Computed values

- ion-pair production in the gas phase (e + InF(NH2) → InF⁺ + NH2⁻ + e): CCSD(T)//ωB97X-D3(BJ) (remark: not checked against measurements) thermochemical threshold energy at 0 K 10.13 eV
- gas-phase dissociative ionization e⁻ + MoO2Cl(OEt) → MoO2(OEt)⁺ + Cl + 2 e⁻: PBE0-D3(BJ)//ωB97X-D3(BJ) (remark: not checked against measurements) thermochemical threshold energy at 0 K 12.78 eV
- the gas-phase dissociative ionization e⁻ + Re(OH)2 → Re(OH)⁺ + OH + 2 e⁻: B2GP-PLYP-D3(BJ)//ωB97X-D3(BJ) (remark: not checked against measurements; includes a large, rough spin-orbit shift; a ground state's spin is unsure) thermochemical threshold energy at 0 K 12.39 eV
- ionizing electron–ZrF2(OH)2 collision in the gas phase that yields the ZrF2(OH) cation, a neutral OH fragment and 2 free electrons: ωB97M-V//ωB97X-D3(BJ) (remark: not checked against measurements) thermochemical threshold energy at 0 K 12.79 eV
- electron-impact dissociative attachment of MoBr(CO) gas forming Mo(CO) and Br⁻: ωB97M-V//ωB97X-D3(BJ) (remark: not checked against measurements) thermochemical threshold energy at 0 K 1.00 eV
- the gas-phase dissociative ionization e⁻ + i-C3F7 → CF3CF⁺ + CF3 + 2 e⁻, parent molecule: heptafluoroisopropyl radical: B2GP-PLYP-D3(BJ)//ωB97X-D3(BJ) (remark: not checked against measurements) thermochemical threshold energy at 0 K 14.06 eV
- dissociative ionization of gas-phase TaHF3 by electron impact to give TaHF2⁺ + F + 2e⁻: B2GP-PLYP-D3(BJ)//ωB97X-D3(BJ) (remark: not checked against measurements) thermochemical threshold energy at 0 K 14.12 eV
- gas-phase EI fragmentation pathway PbCl3 + e⁻ → PbCl2 + Cl⁺ + 2e⁻: B2GP-PLYP-D3(BJ)//ωB97X-D3(BJ) (remark: not checked against measurements) thermochemical threshold energy at 0 K 13.87 eV
- LuO(g) + e⁻ → Lu(g) + O⁻(g): CCSD(T)//ωB97X-D3(BJ) (remark: not checked against measurements; includes a large, rough spin-orbit shift; an atom's spin-orbit lowering may be too small) thermochemical threshold energy at 0 K 5.31 eV
- gas-phase dissociative ionization e⁻ + SiCl(OMe)3 → SiCl(OMe)2 + OCH3⁺ (rearranged) + 2 e⁻: r²SCAN-D4//ωB97X-D3(BJ) (remark: not checked against measurements) thermochemical threshold energy at 0 K 12.32 eV
- gas-phase dissociative ionization e⁻ + MoCl3(OtBu) → MoCl2(OtBu) + Cl⁺ + 2 e⁻: ωB97M-V//ωB97X-D3(BJ) (remark: not checked against measurements) thermochemical threshold energy at 0 K 16.33 eV
- the gas-phase dissociative ionization e⁻ + AlH2(iBu) → AlH2 + iBu⁺ (rearranged) + 2 e⁻: PBE0-D3(BJ)//ωB97X-D3(BJ) (remark: not checked against measurements) thermochemical threshold energy at 0 K 9.59 eV
- dissociative ionization of gas-phase HfF3Cl by electron impact to give HfF3⁺ + Cl + 2e⁻: CCSD(T)//ωB97X-D3(BJ) (remark: not checked against measurements) thermochemical threshold energy at 0 K 13.32 eV
- dissociative electron attachment to gas-phase WO2(NH2)2 forming NH2⁻ and WO2(NH2): r²SCAN-D4//ωB97X-D3(BJ) (remark: not checked against measurements) thermochemical threshold energy at 0 K 3.71 eV
- gas-phase ion-pair formation e⁻ + TaCl5(PMe3) → TaCl4(PMe3)⁺ + Cl⁻ + e⁻: B2GP-PLYP-D3(BJ)//ωB97X-D3(BJ) (remark: not checked against measurements) thermochemical threshold energy at 0 K 6.63 eV
- gas-phase dissociative electron attachment e⁻ + GeCl3(OiPr) → GeCl2(OiPr)⁻ + Cl: PBE0-D3(BJ)//ωB97X-D3(BJ) (remark: not checked against measurements) thermochemical threshold energy at 0 K 0.39 eV
- the gas-phase dissociative ionization e⁻ + TiF(OH)2 → TiF(OH) + OH⁺ + 2 e⁻: r²SCAN-D4//ωB97X-D3(BJ) (remark: not checked against measurements) thermochemical threshold energy at 0 K 18.15 eV
- gas-phase dissociative ionization e⁻ + GeH2Et → GeHEt + H⁺ + 2 e⁻: r²SCAN-D4//ωB97X-D3(BJ) (remark: not checked against measurements) thermochemical threshold energy at 0 K 16.14 eV
- gas-phase dissociative ionization e⁻ + Si(NH2)(OMe)2 → Si(NH2)(OMe) + OCH3⁺ (rearranged) + 2 e⁻: B2GP-PLYP-D3(BJ)//ωB97X-D3(BJ) (remark: not checked against measurements) thermochemical threshold energy at 0 K 9.99 eV
- dissociative electron attachment to gas-phase Ni(CO)2(OH2) producing Ni(CO)(OH2)⁻ and CO: PBE0-D3(BJ)//ωB97X-D3(BJ) (remark: not checked against measurements) thermochemical threshold energy at 0 K 0.95 eV
- the gas-phase ion-pair formation e⁻ + tBuF → tBu⁺ + F⁻ + e⁻, parent molecule: tert-butyl fluoride: ωB97M-V//ωB97X-D3(BJ) (remark: not checked against measurements) thermochemical threshold energy at 0 K 8.26 eV
- SiF(NH2)⁻ + F dissociation channel of electron attachment to an isolated SiF2(NH2) molecule: ωB97M-V//ωB97X-D3(BJ) (remark: not checked against measurements) thermochemical threshold energy at 0 K 4.75 eV
- dissociative ionization of gas-phase OF2 by electron impact to give OF⁺ + F + 2e⁻: B2GP-PLYP-D3(BJ)//ωB97X-D3(BJ) (remark: not checked against measurements) thermochemical threshold energy at 0 K 14.16 eV
- electron-impact dissociative attachment of IrF5 gas forming IrF4 and F⁻: r²SCAN-D4//ωB97X-D3(BJ) (remark: not checked against measurements; includes a large, rough spin-orbit shift) thermochemical threshold energy at 0 K -1.10 eV